Computed values

compound; symmetry; theory; calculated band gap [eV]
cubic La3Co2Ga3O12; Ia-3d; HSE; 3.95
Hf3SnO8; Immm; HSE; 4.48
monoclinic GaVO4; Cc; HSE; 5.05
trigonal GaAlN2; P3m1; HSE; 4.21